Calculated properties

Crystal  Space group  Case  Functional  Remark  Result
CsCl-type LiHg  Pm-3m  (110) surface, 6.9 Å film  DFT-r2SCAN  doubtful  work function Φ 3.70 eV
As1 Fe2 Ni2 P1  R-3m  -  PET-OMat-S (machine-learned potential)  -  lowest optical phonon frequency at Γ (imaginary shown as negative) 140.1 cm⁻¹